{"formula": "clean Si(001)-(2×1) surface", "case": "reaction GaCl3(g) → GaCl2* + Cl* (dissociative adsorption; the two halves go to the two atoms of one dimer) at whichever two nearby dimer atoms give the lowest path (bare Si and bare Si), 2.36 nm² surface cell", "xc": "r²SCAN+rVV10", "remark": "this method missed its lab check on barriers; a lower path may exist; no saddle was found", "activation barrier relative to the start of the reaction pathway [eV]": 0.00}
{"formula": "monolayer MoSe2", "case": "etch step Cl2(g) → Cl (held as an anion, near the surface but with no covalent bond to it) + Cl (on 1 Se) (Cl2 breaking its Cl-Cl bond), 1.51 nm² surface cell", "xc": "HSE06-D3(BJ)//r²SCAN+rVV10", "remark": "not checked against measurements", "E_a from the adsorbed state [eV]": 1.22, "transition-state energy vs. reactants at infinite separation [eV]": 0.89, "reverse barrier [eV]": 0.32}
{"formula": "bare TiN(100)", "case": "reaction Ru(tmm)(CO)3 → RuC7H6O3* (in which its C bonds to the surface's N; Ru(tmm)(CO)3 = tricarbonyl(trimethylenemethane)ruthenium), 1.16 nm² cell", "xc": "r²SCAN+rVV10", "remark": "this method missed its lab check on barriers", "activation barrier relative to the adsorbed state [eV]": 0.61, "E_TS − E(separated reactants) [eV]": -0.92}
{"formula": "hydroxylated tetragonal SrTiO3(001), SrO-ended, with 3.3 OH that bridge two Sr and 3.3 lattice OH per nm²", "case": "etch step *Sr + *OH + HF(g) + NH3(g) → *Sr-F + H2O(g) + NH3(g) (HF turning OH into H2O, with NH3 as the proton's relay, with its F going to Sr), 1.21 nm² cell", "xc": "HSE06-D3(BJ)//r²SCAN+rVV10", "remark": "not checked against measurements; a barrierless path may exist; a higher saddle may lie on the way; the saddle covers only a later part of the step; the saddle may be that of another motion; the surface is metastable, as it has a lower form", "E_a from the initial state of the path [eV]": 0.04, "transition-state energy vs. reactants at infinite separation [eV]": -1.56, "overall barrier including desorption (largest rise from any state to a later one) [eV]": 1.25}
{"formula": "clean Si0.5Ge0.5(001)-2×1", "case": "reaction SiH3CH3(g) → SiH2CH3* + H* (dissociative adsorption) at the two atoms of one dimer (bare Si and bare Si), 2.46 nm² cell", "xc": "HSE06-D3(BJ)//r²SCAN+rVV10", "remark": "r2SCAN+rVV10 missed its lab check on barriers; one random arrangement of the alloy", "E_a from the adsorbed state [eV]": 0.28, "saddle-point energy relative to the separated reactants [eV]": -0.33, "reverse barrier [eV]": 2.00, "effective energy barrier (largest climb from any state to any later state on the path) [eV]": 0.28}
{"formula": "bare bixbyite In2O3(111) slab", "case": "etch step CH3F(g) → CH3 (on 1 O) + F (on 2 In) (CH3F breaking its C-F bond), 1.78 nm² surface cell", "xc": "rev-vdW-DF2//r²SCAN+rVV10", "remark": "not checked against measurements", "E_a (from the adsorbed state) [eV]": 1.57, "relative TS energy (separated reactants = 0) [eV]": 1.01, "reverse barrier [eV]": 2.94}
{"formula": "amorphous Al2O3 surface bearing 7.2 OH groups per nm²", "case": "reaction CH3S* + H2 → MeSH + H* at a full inhibitor layer of methanethiol (bound by MeSH + OH* → CH3S* + H2O; 4.5 per nm²), 1.11 nm² supercell", "xc": "ωB97M-V//r²SCAN+rVV10", "remark": "r2SCAN+rVV10 missed its lab check on layers' densities and losses; one patch of a glass that a learned potential made; the slab has a lower form", "activation barrier relative to the adsorbed state [eV]": 1.82, "E_TS − E(separated reactants) [eV]": 1.70, "energy change of reaction from isolated reactants to adsorbed products [eV]": 0.58, "ΔE_rxn (separated reactants → separated products) [eV]": 1.20, "E_des of the gaseous product [eV]": 0.62}
{"formula": "amorphous-phase Si2N2O", "case": "reaction Si-N + NH3 → Si-NH2 + H-N of one molecule with one Si-N bond, mean value for 3 representative bonds", "xc": "PBE0-D3(BJ) on r²SCAN+rVV10 geometries", "remark": "barely checked against measurements; a learned potential made the glass; probably about 0.2 eV too low, to judge by coupled cluster on molecules; at some sites the attacked bond doesn't fully break; at some sites a higher saddle may lie on the way; at some sites it includes the molecule's move from another atom, where it may react more easily", "activation barrier ΔE‡ referenced to the molecule's most stable precursor state at the bond [eV]": 2.02}
{"formula": "bare Ge(100), with buckled dimers (p(2×2))", "case": "etch step Br2(g) → 2 Br (each on 1 Ge) (Br2 breaking its Br-Br bond), 1.28 nm² cell", "xc": "r²SCAN+rVV10", "remark": "not checked against measurements; no saddle was found", "E_a from the start of the path [eV]": 0.00}
{"formula": "hydroxylated hexagonal La2O3(0001), with 10.0 OH per nm²", "case": "etch step *La + *OH + HBr(g) → *La-Br + H2O(g) (HBr turning OH into H2O), 1.20 nm² surface cell", "xc": "HSE06-D3(BJ)//r²SCAN+rVV10", "remark": "not checked against measurements; a higher saddle may lie on the way; a lower path may exist; the saddle covers only a later part of the step; the saddle may be that of another motion; the surface has many forms, and lower ones may exist; the surface is metastable, as it has a lower form", "E_a from the initial state of the path [eV]": 0.69, "transition-state energy vs. reactants at infinite separation [eV]": -1.75}
{"formula": "amorphous HfO2 surface bearing 6.7 OH groups per nm²", "case": "reaction O-H* + HfI4 → O-HfI3* + HI, 1.19 nm² supercell", "xc": "r²SCAN+rVV10", "remark": "this method missed its lab check on barriers; one patch of a glass that a learned potential made", "activation barrier relative to the adsorbed state [eV]": 0.79, "E_TS − E(separated reactants) [eV]": -2.14}
{"formula": "fluorinated wz-ZnO(10-10), 11.9 F nm⁻²", "case": "ligand transfer F* + AlCl(CH3)2 → CH3* + AlFCl(CH3), which hands CH3 to a top Zn atom (originally bonded to 4 F and 1 O), 1.34 nm² surface cell", "xc": "RPBE//r²SCAN+rVV10", "remark": "r2SCAN+rVV10 missed its lab check on barriers; a higher saddle may lie on the way; a lower path may exist; the surface is metastable, as it has a lower form", "E_a from the adsorbed state [eV]": 0.93, "transition-state energy vs. reactants at infinite separation [eV]": 0.35, "reverse barrier from the adsorbed products [eV]": 1.07, "overall barrier including desorption (largest rise from any state to a later one) [eV]": 0.93}
{"formula": "amorphous TiO2 surface bearing 4.1 OH groups per nm²", "case": "reaction OH* + AcOH → OAc* + H2O (AcOH = acetic acid), 1.46 nm² supercell", "xc": "optB88-vdW//r²SCAN+rVV10", "remark": "r2SCAN+rVV10 missed its lab check on barriers; one patch of a glass that a learned potential made", "activation barrier relative to the adsorbed state [eV]": 0.23, "E_TS − E(separated reactants) [eV]": -1.05}
{"formula": "α-quartz SiO2(0001) with 9.7 geminal silanols per nm²", "case": "etch step (*O)Si(OH)3 + H3PO4(g) → *OH + Si(OH)3(OPO(OH)2)(g) (H3PO4 breaking the last Si-O back bond; once the site has reacted with 1 H2O), 1.44 nm² cell", "xc": "HSE06-D3(BJ)//r²SCAN+rVV10 with a ωB97M-V cluster correction", "remark": "r2SCAN+rVV10 missed its lab check on barriers; a barrierless path may exist; a higher saddle may lie on the way", "E_a (from the adsorbed state) [eV]": 1.56, "relative TS energy (separated reactants = 0) [eV]": 0.40, "reverse barrier from the adsorbed products [eV]": 1.29, "overall energy barrier (largest increase from any state to a subsequent one, including desorption) [eV]": 1.72}
{"formula": "OH-terminated a-MoO3 (4.1 OH/nm²) as a model for molybdenum native oxide", "case": "reaction Hf(NMe2)4 → Hf(NMe2)3* + NMe2* (Hf(NMe2)4 = tetrakis(dimethylamido)hafnium) at a full inhibitor layer of acetic acid (bound by AcOH + OH* → C2H3O2* + H2O; 4.1 per nm²), less one molecule per cell,, 1.46 nm² supercell", "xc": "rev-vdW-DF2//r²SCAN+rVV10", "remark": "not checked against measurements; from a constrained structure, not a true saddle; its electronic state is in doubt; one patch of a glass that a learned potential made; the reference layer relaxed to a lower form", "activation barrier relative to the adsorbed state [eV]": 0.20}
{"formula": "H-terminated GaN(000-1)", "case": "reaction GaCH3(g) + H* → GaH(CH3)* (insertion in a surface bond) at a surface N atom, 75% H coverage of the top-layer atoms, lateral cell area 1.05 nm²", "xc": "HSE06-D3(BJ)//r²SCAN+rVV10", "remark": "not checked against measurements", "E_a from the adsorbed state [eV]": 1.24, "saddle-point energy relative to the separated reactants [eV]": -0.18, "reverse barrier [eV]": 1.38}